At the SevenNet-0 (machine-learned potential) level, TiHfCSi (Pmn21) (remark: doubtful: it relaxed to a cell whose proportions differ from the given one's by over 8%) shows a modulus of rigidity (Hill average) of 64.38 GPa, an aggregate Young's modulus Y (VRH) of 168.4 GPa, a Voigt-Reuss-Hill Poisson ratio ν_VRH of 0.308, a polycrystalline longitudinal elastic wave velocity v_l of 5.599 km s⁻¹, an aggregate shear-wave velocity V_S of 2.948 km s⁻¹ and a Debye temperature (elastic) of 398.6 K.

According to GGA-PBEsol, Co2GeSi (P21) (remark: doubtful: it includes the strain energy of another functional's geometry) has an E_f of -0.5 eV per atom.

At the optB86b-vdW level, the (11-20) surface of HgZnS2 (R3m) (7.9 Å film) shows a conduction band minimum below the vacuum level of 4.7 eV.

According to DFT-LDA, the (11-20) surface of cadmium mercury zinc sulfide Cd2HgZn2S5 (R3m) (4.0-Å-thick slab) has a conduction band minimum below the vacuum level of 4.0 eV.

According to revPBE, a (110)-oriented film of boron nitride (thickness ≈ 8 Å) has an ionisation energy of 6.5 eV.

According to GGA-PBEsol, the (11-20) surface of AlBN2 (R3m) (8.5 Å film) has a conduction band minimum below the vacuum level of 2.7 eV.

At the r2SCAN meta-GGA level, the C38-type manganese aluminum germanide(100) surface (3.8-Å-thick slab) (remark: doubtful) shows a work function φ of 4.4 eV.

At the GGA-PBE level, the (110) surface of SnS2 (I-42d) (10.9 Å film) shows an ionisation energy of 6.6 eV. Experiment gives SnS2 (P-3m1) an ionisation energy of 6.44 eV (single crystal, 300 K, slight surface contamination, possible band bending, XPS).

According to GGA-PBEsol, the (11-20) surface of magnesium zinc selenide MgZn2Se3 (P3m1) (4.1-Å-thick slab) has a calculated energy gap of 2.5 eV.

According to GGA-PBE, the (010) surface of hafnium tungsten cobalt silicide HfWCo2Si2 (Pmc21) (21.2-Å-thick slab) has a surface energy of 2.7 J m⁻².

According to GGA-PBE, an Al atom occupying a Si lattice site in β-silicon carbide (on 1 of 27 sublattice sites) (remark: doubtful: the moment doesn't fit the electron count, so bands are partly filled on this k-mesh) has a total spin moment m_s of the cell of 0.727 μ_B and a maximum atom-resolved spin moment of 0.023 μ_B.

According to vdW-DF-cx, the cadmium sulfide(11-20) surface (P63/mmc) (15.3-Å-thick slab) (remark: doubtful: it includes the strain energy of another functional's geometry) has a surface energy of 0.6 J m⁻².